Simulation summary

The band of the symmetric Ga-O stretch of OH bonded to Ga (mixed with the Ga-O stretch of O bonded to Ga and Si; one mode per cell) at the reacting site before the step Ga-O-H* + HfCl4 → Ga-O-HfCl3* + HCl (earlier: GaMe3 binds at O-H and loses Me as CH4, then H2O replaces the grafted group's Me with OH, releasing CH4 (twice)) on SiO2(101) (α-cristobalite, 4.9 single silanols/nm²) (cell area 1.6 nm²) was studied in rev-vdW-DF2 (remark: not checked against measurements; less sure, as it couples to atoms that were held), where its per-cell infrared absorption intensity for light polarized normal to the surface equals 13 km/mol.
Within PBEsol, the band of the symmetric Ge-H stretch of GeH3 bonded to Si (2 modes per cell) at the reacting site after the step Ge2H6(g) → GeH3* + GeH3* (at an adatom and the nearest rest atom (bare Si and bare Si)) on clean Si(111)-2×2 with adatoms (cell area 1.5 nm²) (remark: not checked against measurements; the product may have lower forms) is found to have a per-cell infrared absorption intensity for light polarized normal to the surface of 71 km/mol.
Within r2SCAN+rVV10, the band of the scissor of NH2 bonded to Si (one mode per cell) at the reacting site before the step N-H* + SiCl4 → N-SiCl3* + HCl on β-Si3N4(0001) with NH2 and NH coverages of 6.0 and 6.0 nm⁻² (cell area 1.5 nm²) (remark: not checked against measurements) is found to have a per-cell infrared absorption intensity for light polarized normal to the surface of 30 km/mol.
Within rev-vdW-DF2, the band of the O-H stretch of weakly hydrogen-bonded OH bonded to Ga (one mode per cell) at the reacting site before the step O-GaMe2* + H2O → O-GaMe(OH)* + CH4 (earlier: GaMe3 binds at O-H and loses Me as CH4) on amorphous InGaZnO4 with 6.9 OH per nm² (1.2 nm² cell) (remark: not checked against measurements; one small patch, and a learned potential made the glass) is found to have a per-cell infrared absorption intensity for light polarized normal to the surface of 3.6 km/mol.
Within PBEsol, the band of the Mo-O stretch of O bonded to Mo and two Ru (one mode per cell) at the reacting site after the step MoO2Cl2 → MoO2Cl* + Cl* on Ru(0001), with a quarter layer of O in hcp hollows (2×2) (cell area 1.0 nm²) (remark: not checked against measurements; the product may have lower forms) is found to have a per-cell infrared absorption intensity for light polarized normal to the surface of 2.1 km/mol.